DFT results

## amorphous SiO2 surface with an OH density of 4.1 nm⁻², reaction [C4H6O2]H* + RuO4 → [C4H6O2]ORuO2(OH)* at a full inhibitor layer of butanoic acid (bound by nPrCOOH + OH* → C4H7O2* + H2O; 3.4 per nm²), less one molecule per cell,, 1.45 nm² periodic slab model
rev-vdW-DF2//r²SCAN+rVV10 results
remark: not checked against measurements; one patch of a glass that a learned potential made; the slab has a lower form
transition-state energy (relative to the separated reactants): 0.71 eV
activation barrier (from the adsorbed state): 1.09 eV
reaction energy (from the separated reactants to the adsorbed products): -0.66 eV

## amorphous Si3N4 with 4.3 NH2 and 4.3 NH per nm², reaction N-H* + Ru(EtCp)2 → N-Ru(EtCp)* + EtCpH (Ru(EtCp)2 = bis(ethylcyclopentadienyl)ruthenium) at a full inhibitor layer of acetic acid (bound by AcOH + NH2* → C2H3O2* + NH3; 4.3 per nm²), less one molecule per cell,, 1.16 nm² cell
rev-vdW-DF2//r²SCAN+rVV10 results
remark: not checked against measurements; a spectator ligand has slipped on or left its metal; an unconfirmed saddle; its edge-sharing tetrahedra may be unusually reactive; one patch of a glass that a learned potential made; the slab has a lower form
transition-state energy (relative to the separated reactants): 2.26 eV
activation barrier (from the adsorbed state): 3.07 eV
shift of the transition-state energy by the inhibitor (inhibited less uninhibited surface, each at its best site): 0.64 eV